[GGA-PBE] willemite-II trisilicon tetranitride: static dielectric constant = 9.5; vs expt.: Si3N4 (phase not stated): static permittivity 7 (microwave)
[GGA-PBE] cubic titanium(IV) oxide (space group Fd-3m), at p = 1.5 GPa: static dielectric constant = 7.1; vs expt.: TiO2 (rutile, P42/mnm) at ambient pressure: static permittivity 85 (microwave substrate)